DFT results

Q: What does PBEsol give for wurtzite AlN with Be on 12.5% of the cation sites and Sn on 12.5% of the cation sites (stress-free, one quasi-random Al36Be6Sn6N48 cell) (remark: the same calculation in r2SCAN+rVV10 missed its lab check)?
A: The optical dielectric constant normal to the c-axis is 5.06 and the out-of-plane optical dielectric constant (parallel to c) is 5.37.

Task: estimate the ωB97X-D3(BJ) result for gaseous POF3 (name: phosphoryl fluoride).
Answer: P–O interatomic distance 1.439 angstrom, P–F distance (center to ligand) 1.536 angstrom, fluorine–phosphorus–fluorine angle 101 deg and bond angle ∠(F–P–O) 117 deg

Task: estimate the optB88-vdW//rev-vdW-DF2 result for the reaction Ti(N(CH3)2)4* → Ti(CH3NCH2)(N(CH3)2)3* + H* on Si-terminated C54-TiSi2(111) precovered with 17.6 Ti per nm² (surface cell area 1.82 nm²) (remark: the same calculation in rev-vdW-DF2 missed its lab check on clean surfaces' barriers; the program warned about an electronic state; the barrier may be too high, as the path starts above the reactants' lowest state).
Answer: forward activation barrier from the adsorbed reactant 0.57 eV

Q: What does r²SCAN give for an H atom (neighbours Ga at 1.59 Å (which has 4 O), Zn at 1.91 Å (3 O); nearest O at 2.83 and 2.83 Å) at an O vacancy holding one H (charge 0; as H on metal; the missing O was bonded to 2 Ga and 1 Zn; nearest metals Ga at 1.9 Å, Ga at 1.9 Å, Zn at 2.0 Å, Ga at 3.6 Å and Ga at 3.6 Å) in amorphous Ga-Zn oxide (Ga:Zn = 1:1) (remark: a learned potential made the glass; it may ionize in a larger cell; this form is never the stable one in HSE06)?
A: The s-channel spin population in the atom's projector augmented-wave sphere is 0.013 electrons.

Q: What does r2SCAN-D4//ωB97X-D3(BJ) give for an intermediate of the gas-phase ligand exchange GaF3 + BH3 → GaHF2 + BH2F (singlet, with both the old and the new bonds) (remark: not checked against measurements)?
A: The ΔH(298 K) relative to separated reactants is -115.7 kJ/mol.

Task: estimate the HSE06 result for Si on C's site near the interface of SiO2 on 4H-SiC(11-20) (3.7 Å into the 4H-SiC from interface 2, at a site bonded to 4 Si) (remark: one site in one model; includes a wider rearrangement of the stack; not converged with the cell's size; its depth differs with its charge; this method missed its lab check).
Answer: optical charge-transition level from charge +3 to +2, relative to the 4H-SiC VBM 1.56 eV, E_relax after vertical transition (+3 → +2) 0.71 eV, optical charge-transition level from charge +2 to +3, relative to the 4H-SiC VBM 0.23 eV, E_relax after vertical transition (+2 → +3) 0.62 eV and mass-weighted structural difference between the equilibrium geometries in charge states +3 and +2 2.1 amu^½ Å

Q: What does ωB97M(2) with measured sublimation enthalpies give for the overall reaction Mo(CH₂CHCHCH₂)₃(g) + 3 CH₃CH₂OH(g) → Mo(s) + 3 CH₃CHO(g) + 6 C₂H₄(g) (remark: the same calculation in ωB97M-V missed its lab check)?
A: The reaction enthalpy ΔH at T = 298 K is 2.14 eV.

Task: estimate the r2SCAN+rVV10 result for one H2O molecule in OSG network (SiCOH) of composition Si₂₇C₁₈O₄₅H₅₄ with 1.5 silicon atoms per CH3 group (at rest in the lowest-energy site of one cell, centered 2.23 Å from the nearest atom of the pristine glass, shortest contact H–O 1.88 Å) (remark: the glass is a bond-switching model).
Answer: 7th highest harmonic vibrational wavenumber of the guest in the rigid glass 190 1/cm, 8th highest harmonic vibrational wavenumber of the guest in the rigid glass 140 1/cm and 9th highest harmonic vibrational wavenumber of the guest in the rigid glass 110 1/cm

Task: estimate the harmonic transition-state theory on RPBE//rev-vdW-DF2 result for the elementary step SiI₃CH₂CHCH₂* → CH₂CHCH₂* + SiI₃* on Si-terminated RhSi(011) in the MnP structure (b < a < c setting) (remark: a reactant or product has no intact minimum).
Answer: log10(k_1/s⁻¹), forward step, T = 200 °C 3.5, log10(k_1/s⁻¹), forward step, T = 300 °C 5.4, log10(k_1/s⁻¹), forward step, T = 400 °C 6.7 and log10 of the reactive uptake coefficient per gas-surface collision at T = 300 °C -15.0

Task: estimate the ωB97X-D3(BJ) result for gaseous InH(NH2)⁺ (singlet, cation of: amidohydridoindium) (remark: a structure keeps a stray imaginary mode).
Answer: zero-point energy E_ZP 0.834 eV and highest harmonic frequency ω_max 3701 1/cm

Task: estimate the r2SCAN+rVV10 result for a free-standing (100) slab of polar orthorhombic (Pca21) Hf₀.₅Zr₀.₅O₂ with 8 cation layers (polar axis [001], Hf planes alternating with Zr planes, O → 2 F substitution at a coverage of 2 per 26 Å² on each surface) (remark: not checked against measurements).
Answer: average cation Bader charge in cation layer 1 (counted from the positive polar surface) 2.76 e, average cation Bader charge in cation layer 2 (counted from the positive polar surface) 2.67 e, average cation Bader charge in cation layer 3 (counted from the positive polar surface) 2.67 e, average cation Bader charge in cation layer 4 (counted from the positive polar surface) 2.67 e, average cation Bader charge in cation layer 5 (counted from the positive polar surface) 2.67 e and average cation Bader charge in cation layer 6 (counted from the positive polar surface) 2.67 e

Task: estimate the HSE06 result for Ti on Si's site next to a vacancy of C in 4H-SiC (space group P63mc) (4H polytype, charge +1, spin 1/2, on the hexagonal site of C and the quasi-cubic site of Si, about Cs symmetry, nucleus: C with 4 Si at 1.86 to 1.89 Å, 3.64 Å from the atom with the most spin, mean of 2 alike).
Answer: ¹³C isotropic hyperfine parameter a_iso 10.6 MHz, b(¹³C) (where A∥ = a + 2b) 2.59 MHz, N↑ − N↓ in the atom's Voronoi cell 0.027 electrons, net s-electron spin within the atom's projector augmented-wave sphere 0.002 electrons and integrated p spin density inside the atomic PAW sphere 0.012 electrons

Q: What does ωB97X-D3(BJ) give for gaseous WCl5(OiPr)⁻ (doublet, anion of: pentachloro(isopropoxo)tungsten)?
A: The shortest W–Cl bond length (central atom to ligand) is 2.328 angstrom, the longest W–Cl distance from the central atom to a ligand is 2.393 angstrom, the W–O interatomic distance is 1.817 angstrom, the narrowest Cl–W–Cl angle is 87 deg, the θ_max(Cl–W–Cl) is 179 deg and the smallest chlorine–tungsten–oxygen angle is 86 deg.

Q: What does r²SCAN give for Ru diffusion by exchange with a vacancy in nickel monosilicide (space group Pnma, #62) (at a Ni lattice site with a paired Ni vacancy, cell axes ordered b < a < c) (remark: not checked against measurements; activation energies built on it missed their lab check)?
A: The migration energy along [100] is 2.96 eV, the upper bound on the 3D migration barrier is 3.01 eV and the highest saddle-point energy for solute jumps, relative to the most stable solute–vacancy pair is 2.96 eV.

Q: What does HSE06 give for O vacancy near the amorphous Al₂O₃/amorphous In₃GaZn₂O₈ interface (0.6 Å into the amorphous In3GaZn2O8 from interface 2, total charge +2, reaction: H in the O vacancy + H on a nearby anion → the vacancy + H2) (remark: one path at one site in one model; the reactants have a lower arrangement; not checked against measurements)?
A: The energy barrier from the initial state to the transition state is 1.16 eV.

Task: estimate the rev-vdW-DF2 result for the reaction AlCpCl* → Al(Cp)* + Cl* on Al-terminated Al3Ti(110) (remark: this method missed its lab check).
Answer: forward activation barrier from the adsorbed reactant 0.30 eV

Task: estimate the HSE06 ΔSCF on r2SCAN+rVV10 geometries result for a surface O atom (bonded to Si, and to Si of the adsorbate; level with the adsorbate-free surface's top heavy atom) beside the adsorbed product of the step O-H* + SiMe3(NEt2) → O-SiMe2(NEt2)* + CH4 on (101)-oriented α-cristobalite SiO₂ with a single-silanol surface concentration of 4.9 × 10¹⁴ cm⁻² (adsorption density 0.61 nm⁻²) (remark: its lab check passed, but had no case like this; the product may have lower forms).
Answer: O 1s core ionization energy (relative to the vacuum level of the surface with no adsorbate, calibrated using one experimental peak) 537.55 eV and O 1s binding energy shift relative to the substrate peak -0.41 eV

Q: What does transition-state theory on ωB97M-V//r2SCAN+rVV10 give for the reaction N-Ta(NMe2)4* + NH3 → N-Ta(NH2)(NMe2)3* + HNMe2 (co-reactant's ligand exchange; following N-H* + Ta(NMe2)5 → N-Ta(NMe2)4* + HNMe2; the grafted Ta is bonded to one NH of the surface) on β-Si3N4(0001) with 6.0 NH2 and 6.0 NH per nm² (1.50 nm² cell) (remark: r2SCAN+rVV10 missed its lab check on barriers)?
A: The log10 r (r in s⁻¹ per free site), from the gas phase at 1 Torr and 100 °C is -5.7, the log10 r (r in s⁻¹ per free site), from the gas phase at 1 Torr and 200 °C is -4.2, the log10 r (r in s⁻¹ per free site), from the gas phase at 1 Torr and 300 °C is -3.2, the log10 r (r in s⁻¹ per free site), from the gas phase at 1 Torr and 400 °C is -2.4, the log10 of the surface reaction rate constant in s⁻¹, starting from the adsorbed state, at 100 °C is 0.1 and the log10 of the surface reaction rate constant in s⁻¹, starting from the adsorbed state, at 200 °C is 2.4.

Task: estimate the transition-state theory on ωB97M-V//r2SCAN+rVV10 result for the reaction O-H* + MoO2Cl2 → O-MoO2Cl* + HCl at a full inhibitor layer of (dimethylamino)trimethylsilane (bound by SiMe3(NMe2) + H* → SiC3H9* + C2H7N; 2.7 per nm²), less one molecule per cell, on a-Al₂O₃ slab with 7.2 surface OH per nm² (A = 1.11 nm², P = 10 Pa) (remark: not checked against measurements; one patch of a glass that a learned potential made; the slab has a lower form; with estimated vibrations).
Answer: lg(r_net / s⁻¹) per site, competing pathways excluded, T = 250 °C 4.2, lg(r_net / s⁻¹) per site, competing pathways excluded, T = 400 °C 4.0 and lg(r_net / s⁻¹) per site, competing pathways excluded, T = 550 °C 3.6

Q: What does r2SCAN molecular dynamics give for one impact of a neutral 15 eV Ar atom on clean (0001)-oriented ruthenium surface (normal incidence, aimed 0.1 Å from the topmost Ru atom, impact parameters 0.10 Å to top-layer Ru and 1.48 Å to Ru lying 2.0 Å below the top, slab temperature 0 K, depth measured from the topmost host atom (negative above it)) (remark: one trajectory, not a mean)?
A: The potential energy change ΔV at 1.3 fs along the trajectory is -0.03 eV, the potential energy change ΔV at 8.9 fs along the trajectory is -0.04 eV, the potential energy change ΔV at 16.6 fs along the trajectory is 0.07 eV, the potential energy change ΔV at 24.3 fs along the trajectory is 1.03 eV, the potential energy change ΔV at 34.9 fs along the trajectory is 11.46 eV and the potential energy change ΔV at 54.8 fs along the trajectory is 6.07 eV.

Task: estimate the r²SCAN result for Sn-substituted ZnO (P63mc, Zn-site dopant fraction 2.08%, dopant density 8.8×10²⁰ cm⁻³) (neutral dopants in a periodic supercell, undoped r2SCAN lattice parameters, without SOC) (remark: not checked against measurements; the conduction band edge is ill-defined).
Answer: ΔE_C on doping, lowest sublevel of the split edge -0.339 eV, spectral weight of the lowest level formed by splitting of the conduction band edge E_c 83 %, doping-induced shift of the second-lowest level of the split conduction band edge 1.135 eV and spectral weight (split conduction band edge, 2nd-lowest level) 16 %

Task: estimate the LDA result for rutile TiO2 with 1 Sr for Ti and 2 interstitial H in 16 formula units (lowest arrangement found, stress-free, space group P1, the ideal rutile cell's axes a ≤ b) (remark: the same calculation in PBEsol on the r2SCAN+rVV10 structure missed its lab check; the rutile cell can't hold a distortion that may lower it).
Answer: ε_∞,aa 6.76, ε^∞_bb 6.80 and cc component of the high-frequency dielectric tensor ε_∞ 7.74

Task: estimate the HSE06 (partly with r2SCAN force constants) + T-matrix and Boltzmann transport result for Y on Si's site in diamond cubic Si (space group Fd-3m) (charge +1, Y relaxed off the site, no free-carrier scattering) (remark: the same calculation in r2SCAN missed its lab check on dopants that give free carriers; rough, as its electronic state depends on the k-points).
Answer: lattice thermal conductivity κ_L (300 K, 1e17 defects/cm³) 172 W/(m·K), 300 K lattice thermal conductivity at a defect density of 1E18 cm-3 163 W/(m·K), lattice thermal conductivity (LTC) with 1 × 10^19 defects/cm^3 at T = 300 K 122 W/(m·K) and lattice heat conductivity for 1 × 10²⁰ defects per cubic centimetre at 300 K 56.3 W/(m·K)

Task: estimate the HISS + transition-state theory with a kT/h prefactor result for regular Hf-O bond near the a-HfO₂/a-InGa₃Zn₂O₈ interface (3.0 Å into the amorphous HfO2 from interface 1, total charge 0, reaction: Hf-O + H2 → Hf-H + H-O) (remark: one path at one site in one model; the products have a lower arrangement; not checked against measurements).
Answer: log10(k_rev/s⁻¹) with zero-point energy correction at 125 °C 9.8 and log10(k_rev/s⁻¹) with zero-point energy correction at 400 °C 11.3

Q: What does harmonic transition-state theory on RPBE//rev-vdW-DF2 give for the reaction Al(N(CH3)2)2(Cp)* → Al(N(CH3)2)(Cp)* + N(CH3)2* on Al-terminated Al3Ta(110)?
A: The log10(k_1/s⁻¹), forward step, T = 200 °C is 8.2, the log10(k_1/s⁻¹), forward step, T = 300 °C is 9.1, the log10(k_1/s⁻¹), forward step, T = 400 °C is 9.7, the log₁₀(k_−1/s⁻¹), reverse step, per site with θ = 1 for each reacting adsorbate, T = 300 °C is 4.4 and the log10 of the reactive uptake coefficient per gas-surface collision at T = 300 °C is -3.7.

Q: What does PBEsol give for polar orthorhombic (Pca21) HfO2 ((011) film at +1% biaxial strain, single domain, axis 1 the long one and 3 along the polarization as counted from fluorite) (remark: not checked against measurements)?
A: The stiffness coefficient C11 is 353 GPa, the stiffness coefficient C22 is 384 GPa, the stiffness coefficient C33 is 380 GPa, the stiffness coefficient C23 is 123 GPa, the stiffness coefficient C13 is 101 GPa and the stiffness coefficient C12 is 134 GPa.

Task: estimate the r²SCAN result for Ce-substituted Pca2₁ Hf₀.₅Zr₀.₅O₂, 3.12% of cation sites (cell and ions relaxed to zero stress, single Zr₁₆Hf₁₅CeO₆₄ SQS cell, single-domain state, 1 along the long axis, 3 along P measured from the fluorite phase) (remark: not checked against measurements).
Answer: stiffness coefficient C11 363 GPa, stiffness coefficient C22 398 GPa, stiffness coefficient C33 389 GPa, stiffness coefficient C23 130 GPa, stiffness coefficient C13 107 GPa and stiffness coefficient C12 141 GPa

Task: estimate the HSE06 on r2SCAN+rVV10 geometries result for the 180° domain wall on (11-20) in wurtzite Al0.917B0.083N (the armchair inversion boundary, one random arrangement of 240 sites) (remark: not checked against measurements).
Answer: E_DW 300 mJ/m² and average Peierls-type barrier for one-step motion of a flat domain wall 270 mJ/m²

Q: What does ωB97M-V/SMD//B3LYP-D4 give for the aqueous cleavage of the Si-H bond of SiHF2-H by OH⁻ (3 further explicit waters, etchant at 1 mol/L, associative path) (remark: this method missed its lab check)?
A: The relative Gibbs energy of the pre-reactive complex (25 °C, separated reactants as zero) is 29.5 kJ/mol, the relative Gibbs energy of intermediate 1 (adduct, 25 °C, separated reactants = 0) is -61.3 kJ/mol, the Gibbs energy at 25 °C of the second transition state, where the silicon–hydrogen bond breaks, referenced to infinitely separated reactants is 17.5 kJ/mol, the Gibbs free energy of the second intermediate (bond cleaved, new group on the central atom) relative to the separated reactants at 25 °C is 11.4 kJ/mol and the ΔG_PC relative to isolated reactants (T = 25 °C) is -152.0 kJ/mol.

Task: estimate the RPBE//r2SCAN+rVV10 result for a fluorinated MgO (111) facet (13.1 bridging F/nm² before exchange) that has lost 6.6 O/nm² and gained 2 F for every O lost (0.92 nm² surface cell) (remark: a rebuilt layer, which a real surface needn't reach).
Answer: vacuum potential energy step change from the unmodified surface, relative to the deep-slab potential 0.51 eV

Q: What does scalar-relativistic LDA give for the calcium–zirconium neutral-atom pair in isolation (CM-frame energies, classical scattering off the repulsive wall of the lowest electronic state found) (remark: not checked against measurements)?
A: The diffusion cross section at 100 eV is 4.10 Å², the diffusion cross section at 300 eV is 2.49 Å², the diffusion cross section at 1000 eV is 1.28 Å² and the diffusion cross section at 3000 eV is 0.618 Å².

Task: estimate the r²SCAN result for the (O_N–Hᵢ) defect complex in sinoite (disilicon dinitride oxide) (in the q = 0 charge state) (remark: such values missed their lab check).
Answer: initial-state shift in O 1s core-electron binding energy (ΔCEBE) from its perfect-crystal value, for a single atom 3.5 Å from the defect center 0.02 eV, initial-state shift in N 1s core-electron binding energy (ΔCEBE) from its perfect-crystal value, for a single atom 3.7 Å from the defect center 0.10 eV, initial-state shift in N 1s core-electron binding energy (ΔCEBE) from its perfect-crystal value, for a single atom 3.8 Å from the defect center -0.27 eV, initial-state shift in O 1s core-electron binding energy (ΔCEBE) from its perfect-crystal value, for a single atom 4.1 Å from the defect center 0.04 eV, initial-state shift in O 1s core-electron binding energy (ΔCEBE) from its perfect-crystal value, for a single atom 4.3 Å from the defect center -0.02 eV and initial-state shift in N 1s core-electron binding energy (ΔCEBE) from its perfect-crystal value, for a single atom 4.6 Å from the defect center -0.08 eV